Simulation summary

Compound	Space group	Case	Method	Remark	Result	measured
K₃F₂Br	No. 71	-	GGA-PBEsol	-	computed widest gap near the Fermi level 4.626 eV; computed gap between filled and empty levels 4.626 eV	-
ordered InP₀.₇₅As₀.₂₅	No. 156	zinc substitutional on indium (Zn_In) (site 4 of 8), sublattice concentration 1/24	r²SCAN	-	computed widest gap near the Fermi level 0.659 eV; computed gap between filled and empty levels 0.000 eV	-
MoSc₂MgO₆	No. 146	neutral interstitial scandium (Scᵢ), periodic cell with 40 atoms	WC	doubtful	computed widest gap near the Fermi level 0.348 eV	-
Cd₆SSe₄Te	No. 1	indium substitutional on cadmium (In_Cd) (next to 1 S, 2 Se and 1 Te), sublattice concentration 1/18	optB86b-vdW	-	computed widest gap near the Fermi level 0.370 eV; computed gap between filled and empty levels 0.000 eV	-
In2GaN3	P-4m2	neutral In vacancy (site 2 of 3), 48-atom cell	HSE	-	computed widest gap near the Fermi level 0.653 eV; computed gap between filled and empty levels 0.653 eV; net spin moment of the cell 3 μB; largest spin moment on one atom 0.741 μB	-
SnSi₅Ge₆	No. 3	arsenic substitutional on germanium (As_Ge) (next to 3 Si and 1 Sn), sublattice concentration 1/12	HSE	-	computed widest gap near the Fermi level 0.652 eV; computed gap between filled and empty levels 0.000 eV	-
silver metavanadate	No. 1	zinc substitutional on silver (Zn_Ag) (site 2 of 4), sublattice concentration 1/8	HSE	doubtful	computed widest gap near the Fermi level 1.889 eV	-
ZnKAs	No. 187	-	GGA-PBEsol	-	computed widest gap near the Fermi level 0.298 eV; computed gap between filled and empty levels 0.298 eV	-
ordered Mg₀.₃₇₅Cd₀.₂₅Zn₀.₃₇₅O	No. 156	-	r²SCAN	-	computed widest gap near the Fermi level 1.082 eV; computed gap between filled and empty levels 1.082 eV	-
LuKO₂	No. 166	neutral missing lutetium atom (V_Lu), periodic cell with 28 atoms	r²SCAN	-	computed widest gap near the Fermi level 4.558 eV; computed gap between filled and empty levels 0.000 eV	-
CdSiP2	I-42d	-	AK13	-	computed widest gap near the Fermi level 2.480 eV; computed gap between filled and empty levels 2.480 eV	band gap = 2.2 eV (chalcopyrite, 298 K)
Al₁₆P₁₀SiAs₅	No. 9	far configuration	HSE	-	computed widest gap near the Fermi level 2.014 eV; computed gap between filled and empty levels 0.000 eV	-